According to harmonic transition-state theory on rev-vdW-DF2, N loss from TiNI2* to give TiI2* and N* on N/Ti-terminated TiN(100) (remark: this method missed its lab check on barriers; a much lower path may exist) has a log10(kf/s⁻¹) at 200 °C of -23.7, a log10(kf/s⁻¹) at 300 °C of -17.4, a log10(kf/s⁻¹) at 400 °C of -12.9 and a log₁₀(k_−1/s⁻¹), reverse step, per site with θ = 1 for each reacting adsorbate, T = 300 °C of 7.1. According to harmonic transition-state theory on r2SCAN+rVV10//rev-vdW-DF2, the CH3CH + O → CH2CH + OH reaction with all species adsorbed on Co(0001) (remark: the same calculation in rev-vdW-DF2 missed its lab check on barriers) has a log10 k_fwd (s⁻¹ per site, unit coverages) at 200 °C of 2.1, a log10 k_fwd (s⁻¹ per site, unit coverages) at 300 °C of 3.9, a log10 k_fwd (s⁻¹ per site, unit coverages) at 400 °C of 5.2 and a log₁₀(k_−1/s⁻¹), reverse step, per site with θ = 1 for each reacting adsorbate, T = 300 °C of 2.9. At the harmonic transition-state theory on r2SCAN+rVV10//rev-vdW-DF2 level, the reaction Mo((CH3)3CN)2(N(CH3)2)* → Mo((CH3)3CN)2* + N(CH3)2* on Si-terminated tetragonal MoSi2(112) (remark: the same calculation in rev-vdW-DF2 missed its lab check on barriers; the barrier may be too low, as DFT didn't follow the whole path) shows a log10(kf/s⁻¹) at 200 °C of 8.6, a log10(kf/s⁻¹) at 300 °C of 9.5, a log10(kf/s⁻¹) at 400 °C of 10.1 and a log₁₀(k_−1/s⁻¹), reverse step, per site with θ = 1 for each reacting adsorbate, T = 300 °C of 0.5. According to harmonic transition-state theory on optB88-vdW//rev-vdW-DF2, the reaction AlH(CH3)2F* + TaF4* → Al(CH3)2F* + TaHF4* on Al-terminated Al3Ta(110) (remark: the same calculation in rev-vdW-DF2 missed its lab check on barriers; no saddle, as the path falls straight to the products) has a log10 k_fwd (s⁻¹ per site, unit coverages) at 200 °C of 6.6, a log10 k_fwd (s⁻¹ per site, unit coverages) at 300 °C of 7.5, a log10 k_fwd (s⁻¹ per site, unit coverages) at 400 °C of 8.1 and a log₁₀(k_−1/s⁻¹), reverse step, per site with θ = 1 for each reacting adsorbate, T = 300 °C of 10.1. At the harmonic transition-state theory on RPBE//rev-vdW-DF2 level, SiHOC(CH3)(CHC(CH3)(O))* → acac* + SiH* on Co/Si-terminated CoSi(100) (acac: acetylacetonate) (remark: the barrier may be too low, as DFT didn't follow the whole path) shows a log10(kf/s⁻¹) at 200 °C of 4.0, a log10(kf/s⁻¹) at 300 °C of 5.7, a log10(kf/s⁻¹) at 400 °C of 6.9 and a log₁₀(k_−1/s⁻¹), reverse step, per site with θ = 1 for each reacting adsorbate, T = 300 °C of 6.8. At the harmonic transition-state theory on rev-vdW-DF2 level, the reaction Ni(iPr-amd)* → Ni(CH3CH(CH3)NC(CH3)NC(CH3)CH3)* + H* on Al/Ni-terminated NiAl(110) (iPr-amd: N,N'-diisopropylacetamidinate) (remark: this method missed its lab check on barriers) shows a log10(kf/s⁻¹) at 200 °C of 1.3, a log10(kf/s⁻¹) at 300 °C of 3.5, a log10(kf/s⁻¹) at 400 °C of 5.0 and a log₁₀(k_−1/s⁻¹), reverse step, per site with θ = 1 for each reacting adsorbate, T = 300 °C of 7.2. According to harmonic transition-state theory on r2SCAN+rVV10//rev-vdW-DF2, the reaction Rh(EtCp)* + O* → Rh* + cyclo[C(CH2CH3)(O)CHCHCHCH]* on Rh(111) (remark: the same calculation in rev-vdW-DF2 missed its lab check on barriers; the saddle is only one stage's, and another may be higher; a much lower path may exist; DFT didn't follow the whole path; the slab's lower magnetic state isn't used) has a log10 k_fwd (s⁻¹ per site, unit coverages) at 200 °C of -7.9, a log10 k_fwd (s⁻¹ per site, unit coverages) at 300 °C of -4.5, a log10 k_fwd (s⁻¹ per site, unit coverages) at 400 °C of -2.0 and a log₁₀(k_−1/s⁻¹), reverse step, per site with θ = 1 for each reacting adsorbate, T = 300 °C of 7.6. According to harmonic transition-state theory on RPBE//rev-vdW-DF2, AlHI2(ads) → AlHI(ads) + I(ads) on the Mo(110) surface (remark: a bond is so stretched that an adsorbate may be little more than its pieces) has a log10(kf/s⁻¹) at 200 °C of 10.8, a log10(kf/s⁻¹) at 300 °C of 11.1 and a log10(kf/s⁻¹) at 400 °C of 11.3. According to harmonic transition-state theory on RPBE//rev-vdW-DF2, CO2(ads) → CO(ads) + O(ads) on the Pt(111) surface (remark: the reactant is unbound in this method, so this means little) has a log10(kf/s⁻¹) at 200 °C of -6.6, a log10(kf/s⁻¹) at 300 °C of -3.6 and a log10(kf/s⁻¹) at 400 °C of -1.5. At the harmonic transition-state theory on RPBE//rev-vdW-DF2 level, the reaction Ru(EtCp)(dmpd)* → Ru(CH3C(CH)CHC(CH2)CH3)(EtCp)* + H* on Ru(0001) precovered with 10.1 H per nm² (1.59 nm² cell, dmpd: 2,4-dimethylpentadienyl) (remark: the search may have missed a lower arrangement of the layer; may be too fast, as any rise to the separated fragments isn't counted; the reactant is unbound in this method, so this means little) shows a log10(kf/s⁻¹) at 200 °C of -2.7, a log10(kf/s⁻¹) at 300 °C of 0.1 and a log10(kf/s⁻¹) at 400 °C of 2.0. According to harmonic transition-state theory on rev-vdW-DF2, the reaction CH2* → CH* + H* on Si-terminated ZrSi2(021) (axes c < a < b) (remark: this method missed its lab check on barriers) has a log10(kf/s⁻¹) at 200 °C of 6.0, a log10(kf/s⁻¹) at 300 °C of 7.2, a log10(kf/s⁻¹) at 400 °C of 8.0 and a log₁₀(k_−1/s⁻¹), reverse step, per site with θ = 1 for each reacting adsorbate, T = 300 °C of 3.3. At the harmonic transition-state theory on RPBE//rev-vdW-DF2 level, Mo(NH2)Cl4* → Mo(NH)Cl4* + H* on the Mo/N-terminated β-Mo2N(001) surface shows a log10(kf/s⁻¹) at 200 °C of 0.3, a log10(kf/s⁻¹) at 300 °C of 2.5, a log10(kf/s⁻¹) at 400 °C of 4.1 and a log₁₀(k_−1/s⁻¹), reverse step, per site with θ = 1 for each reacting adsorbate, T = 300 °C of 1.8. According to harmonic transition-state theory on rev-vdW-DF2, the reaction AlH3Cl* → AlH2Cl* + H* on Al-terminated RuAl(100) (remark: this method missed its lab check on barriers) has a log10(kf/s⁻¹) at 200 °C of 3.8, a log10(kf/s⁻¹) at 300 °C of 5.6, a log10(kf/s⁻¹) at 400 °C of 6.9 and a log₁₀(k_−1/s⁻¹), reverse step, per site with θ = 1 for each reacting adsorbate, T = 300 °C of 9.6. According to harmonic transition-state theory on rev-vdW-DF2, hfac ligand loss from Ir(hfac)(CO)2* to give Ir(CO)2* and hfac* on Ir(211) (hfac: hexafluoroacetylacetonate) (remark: this method missed its lab check on barriers) has a log10(kf/s⁻¹) at 200 °C of 9.8, a log10(kf/s⁻¹) at 300 °C of 10.4, a log10(kf/s⁻¹) at 400 °C of 10.8, a log₁₀(k_−1/s⁻¹), reverse step, per site with θ = 1 for each reacting adsorbate, T = 300 °C of 3.4 and a log10 of the reaction probability per gas-surface collision at 300 °C of 0.0. At the harmonic transition-state theory on rev-vdW-DF2 level, the fragmentation Ta(HF)NF3(a) → TaNF3(a) + HF(a) on (10-11)-oriented ε-TaN with nitrogen termination (remark: this method missed its lab check on barriers; freeing the products takes more than this barrier; only an estimate, as no saddle converged; a reactant or product has no intact minimum; further bonds break past the saddle) shows a log10(kf/s⁻¹) at 200 °C of 12.7, a log10(kf/s⁻¹) at 300 °C of 12.6 and a log10(kf/s⁻¹) at 400 °C of 12.6. According to harmonic transition-state theory on rev-vdW-DF2, the reaction Hf(N(CH3)2)(NH3)* → Hf(N(CH3)2)(NH2)* + H* on Hf/N-terminated HfN(100) (remark: this method missed its lab check on barriers; the program warned about an electronic state; the barrier may be too low, as DFT didn't follow the whole path) has a log10(kf/s⁻¹) at 200 °C of 11.0, a log10(kf/s⁻¹) at 300 °C of 11.2, a log10(kf/s⁻¹) at 400 °C of 11.3 and a log₁₀(k_−1/s⁻¹), reverse step, per site with θ = 1 for each reacting adsorbate, T = 300 °C of -3.8. At the harmonic transition-state theory on optB88-vdW//rev-vdW-DF2 level, Cl transfer from adsorbed cyclo[CH(SiCl2)CHCHCHCH] to the Si-terminated IrSi(011) surface (indexed with b < a < c) to form adsorbed cyclo[CH(SiCl)CHCHCHCH] (remark: the same calculation in rev-vdW-DF2 missed its lab check on barriers) shows a log10(kf/s⁻¹) at 200 °C of 8.0, a log10(kf/s⁻¹) at 300 °C of 8.9, a log10(kf/s⁻¹) at 400 °C of 9.5 and a log₁₀(k_−1/s⁻¹), reverse step, per site with θ = 1 for each reacting adsorbate, T = 300 °C of 9.2. According to harmonic transition-state theory on RPBE//rev-vdW-DF2, the RhCl(CO)2 + AlH2 → Rh(CO)2 + AlH2Cl reaction with all species adsorbed on Al/Rh-terminated RhAl(110) (remark: the saddle is only one stage's, and another may be higher; DFT didn't follow the whole path; the saddle is mainly another motion than the bond's breaking) has a log10 k_fwd (s⁻¹ per site, unit coverages) at 200 °C of 11.6, a log10 k_fwd (s⁻¹ per site, unit coverages) at 300 °C of 11.9, a log10 k_fwd (s⁻¹ per site, unit coverages) at 400 °C of 12.1 and a log₁₀(k_−1/s⁻¹), reverse step, per site with θ = 1 for each reacting adsorbate, T = 300 °C of -2.8. According to harmonic transition-state theory on RPBE//rev-vdW-DF2, the reaction AlH2(EtCp)* → AlH(EtCp)* + H* on Al/Co-terminated CoAl(110) has a log10(kf/s⁻¹) at 200 °C of 12.8, a log10(kf/s⁻¹) at 300 °C of 12.9, a log10(kf/s⁻¹) at 400 °C of 12.9, a log₁₀(k_−1/s⁻¹), reverse step, per site with θ = 1 for each reacting adsorbate, T = 300 °C of 13.0 and a log10 of the reaction probability per gas-surface collision at 300 °C of 0.0. According to harmonic transition-state theory on RPBE//rev-vdW-DF2, the reaction HCO* → CH* + O* on Si-terminated C49-TiSi2(021) (axes a < c < b) has a log10(kf/s⁻¹) at 200 °C of 8.0, a log10(kf/s⁻¹) at 300 °C of 8.8, a log10(kf/s⁻¹) at 400 °C of 9.4 and a log₁₀(k_−1/s⁻¹), reverse step, per site with θ = 1 for each reacting adsorbate, T = 300 °C of -6.4. According to harmonic transition-state theory on RPBE//rev-vdW-DF2, the reaction cyclo[CH2CH2CH2CH2CH2CH2]* → cyclo[CH2CH2CH2CH2CH2CH]* + H* on Ni(111) (remark: the reactant is unbound in this method, so this means little) has a log10(kf/s⁻¹) at 200 °C of 2.4, a log10(kf/s⁻¹) at 300 °C of 4.2 and a log10(kf/s⁻¹) at 400 °C of 5.4. At the harmonic transition-state theory on RPBE//rev-vdW-DF2 level, the reaction Al(CH3CH(CH2)CH3)3* → Al(CH3CH(CH2)CH3)2* + CH3CH(CH2)CH3* on Al-terminated θ-CuAl2(001) precovered with 1.6 CH3CH(CH2)CH3 per nm² (surface cell area 1.83 nm²) (remark: the layer rearranges into a lower form than its reference; an adsorbed state may be short-lived; it may split as it lands; counts from the reactant's rearranged layer; the top may be too high, as its layer is in a higher form than the reactant's; no saddle, as the path falls straight to the products; may be too fast, as any rise to the separated fragments isn't counted; the reactant is unbound in this method, so this means little) shows a log10(kf/s⁻¹) at 200 °C of 7.6, a log10(kf/s⁻¹) at 300 °C of 8.4 and a log10(kf/s⁻¹) at 400 °C of 8.9. At the harmonic transition-state theory on RPBE//rev-vdW-DF2 level, the reaction SiBr2Cl2* → SiBr2Cl* + Cl* on Si-terminated Mo5Si3(110) (remark: the reactant is unbound in this method, so this means little) shows a log10(kf/s⁻¹) at 200 °C of 4.5, a log10(kf/s⁻¹) at 300 °C of 5.9 and a log10(kf/s⁻¹) at 400 °C of 6.9. At the harmonic transition-state theory on optB88-vdW//rev-vdW-DF2 level, the reaction SiH2Cl* → SiH2* + Cl* on Si-terminated PtSi(011) (axes b < a < c) (remark: the same calculation in rev-vdW-DF2 missed its lab check on barriers; no saddle, as the path falls straight to the products) shows a log10(kf/s⁻¹) at 200 °C of 8.1, a log10(kf/s⁻¹) at 300 °C of 8.7, a log10(kf/s⁻¹) at 400 °C of 9.2 and a log₁₀(k_−1/s⁻¹), reverse step, per site with θ = 1 for each reacting adsorbate, T = 300 °C of 6.7.